Computed values

r2SCAN+D3(BJ) predicts that tetragonal Ac2SeSBr2 (space group #115) ((001)-plane biaxial strain: +1.5%, cell clamped out of plane) has a calculated energy band gap of 3.34 eV.